Simulation summary

We ran CCSD(T)//ωB97X-D3(BJ) on gaseous SiCl3(StBu) (name: (tert-butanethiolato)trichlorosilane) (remark: not checked against measurements) and found that its vertical ionization energy is 9.50 eV, its adiabatic ionization energy is 9.07 eV, its adiabatic electron affinity (the anion is in loosely held pieces) is 1.06 eV and its anion vertical detachment energy (the anion is in loosely held pieces) is 3.70 eV.
We ran r²SCAN-D4//ωB97X-D3(BJ) on gaseous Ru(CO)4(py) (name: tetracarbonyl(pyridine)ruthenium) (remark: not checked against measurements) and found that its vertical ionization energy is 7.53 eV, its adiabatic ionization energy is 6.67 eV, its vertical electron affinity is 0.69 eV, its adiabatic electron affinity (the anion is in loosely held pieces) is 1.33 eV and its anion vertical detachment energy (the anion is in loosely held pieces) is 2.81 eV.
When gaseous CrCp(CO)2(NO) (name: dicarbonyl(cyclopentadienyl)(nitrosyl)chromium) is calculated with r²SCAN-D4//ωB97X-D3(BJ) (remark: not checked against measurements; the double hybrid and the other functionals disagree), the vertical ionization energy is 7.68 eV, the adiabatic ionization energy is 7.54 eV and the adiabatic electron affinity is 0.83 eV.
When gaseous Mg(OiPr)2 (name: diisopropoxomagnesium) is calculated with r²SCAN-D4//ωB97X-D3(BJ) (remark: not checked against measurements; this method's vertical and adiabatic electronic energies are in an impossible order, so at least one is poor), the vertical ionization energy is 8.27 eV and the adiabatic ionization energy is 8.31 eV.
When gaseous Ir(iPr-amd)(C2H4) (name: (N,N'-diisopropylacetamidinato)(ethylene)iridium) is calculated with r²SCAN-D4//ωB97X-D3(BJ) (remark: not checked against measurements), the vertical ionization energy is 6.06 eV, the adiabatic ionization energy is 5.89 eV, the adiabatic electron affinity is 1.09 eV and the anion vertical detachment energy is 1.59 eV.
When gaseous Cu(nacnac)(CNMe) (name: (N,N'-dimethyl-2,4-pentanediiminato)(methyl isocyanide)copper) is calculated with ωB97M-V//ωB97X-D3(BJ) (remark: not checked against measurements), the vertical ionization energy is 6.15 eV and the adiabatic ionization energy is 6.02 eV.
We ran ωB97M-V//ωB97X-D3(BJ) on gaseous CrO2(OH)(OtBu) (name: (tert-butoxo)(hydroxo)dioxochromium) (remark: not checked against measurements; the double hybrid and the other functionals disagree) and found that its vertical ionization energy is 10.54 eV, its vertical electron affinity is 2.07 eV, its adiabatic electron affinity is 2.92 eV and its anion vertical detachment energy is 3.86 eV.
We ran CCSD(T)//ωB97X-D3(BJ) on gaseous NiCpF (name: (cyclopentadienyl)fluoronickel) (remark: not checked against measurements) and found that its vertical ionization energy is 8.99 eV, its adiabatic ionization energy is 8.71 eV, its vertical electron affinity is 1.11 eV, its adiabatic electron affinity is 1.22 eV and its anion vertical detachment energy is 1.98 eV.
We ran CCSD(T)//ωB97X-D3(BJ) on gaseous NbF3Cl2 (name: dichlorotrifluoroniobium) (remark: not checked against measurements) and found that its vertical ionization energy is 12.63 eV, its adiabatic ionization energy is 10.99 eV, its vertical electron affinity is 1.91 eV, its adiabatic electron affinity is 2.78 eV and its anion vertical detachment energy is 3.30 eV.
We ran ωB97M-V//ωB97X-D3(BJ) on gaseous Zr(OMe)4(PH3) (name: tetramethoxo(phosphine)zirconium) (remark: not checked against measurements) and found that its vertical ionization energy is 9.30 eV and its adiabatic ionization energy (the cation is in loosely held pieces) is 7.61 eV.
We ran B2GP-PLYP-D3(BJ)//ωB97X-D3(BJ) on gaseous TiCl3(hfac) (name: trichloro(hexafluoroacetylacetonato)titanium) (remark: not checked against measurements) and found that its vertical ionization energy is 10.68 eV, its adiabatic ionization energy is 10.01 eV, its vertical electron affinity is 2.25 eV, its adiabatic electron affinity is 2.85 eV and its anion vertical detachment energy is 3.38 eV.
When gaseous LaEt2(OH) (name: diethyl(hydroxo)lanthanum) is calculated with CCSD(T)//ωB97X-D3(BJ) (remark: not checked against measurements), the vertical ionization energy is 7.57 eV, the adiabatic ionization energy (the cation is rearranged) is 6.58 eV, the adiabatic electron affinity is 0.41 eV and the anion vertical detachment energy is 0.60 eV.
We ran CCSD(T)//ωB97X-D3(BJ) on gaseous GaCl3(NHMe2) (name: trichloro(dimethylamine)gallium) (remark: not checked against measurements) and found that its vertical ionization energy is 10.99 eV, its adiabatic ionization energy (the cation is in loosely held pieces) is 9.55 eV, its adiabatic electron affinity is 0.45 eV and its anion vertical detachment energy is 2.35 eV.
We ran PBE0-D3(BJ)//ωB97X-D3(BJ) on gaseous La(NMe2)3 (name: tris(dimethylamido)lanthanum) (remark: not checked against measurements) and found that its vertical ionization energy is 6.58 eV, its adiabatic ionization energy is 6.37 eV, its vertical electron affinity is 0.27 eV, its adiabatic electron affinity is 0.42 eV and its anion vertical detachment energy is 0.52 eV.
We ran PBE0-D3(BJ)//ωB97X-D3(BJ) on gaseous WF5(NiPr2) (name: (diisopropylamido)pentafluorotungsten) (remark: not checked against measurements) and found that its vertical ionization energy is 9.59 eV, its vertical electron affinity is 2.07 eV, its adiabatic electron affinity is 2.46 eV and its anion vertical detachment energy is 2.89 eV.
We ran ωB97M-V//ωB97X-D3(BJ) on gaseous La(allyl)3 (name: tris(allyl)lanthanum) (remark: not checked against measurements) and found that its vertical ionization energy is 7.40 eV, its adiabatic ionization energy is 6.83 eV, its adiabatic electron affinity is 0.27 eV and its anion vertical detachment energy is 0.35 eV.